Computed values

Crystal & Space group & Theory & Result \\
\hline
Cs3LaH6 & Fm-3m & PBEsol, at the ground state's structure & estimated depth of the Ce³⁺ 5d level below the conduction band edge 0.41 eV \\
As2Se2S & C2/m & r²SCAN+rVV10 & total magnetic moment per atom 0.00 μB/atom \\